Calculated properties

HSE12s run on CaGe3, (101) film, about 13 Å thick, with Sn for the outermost Ge finished: work function φ = 4.06 eV
PBEsol run on Ca2MnI6, neutral missing manganese atom (VMn) in a sheet, cell size N_atoms = 36 finished: work function φ = 6.03 eV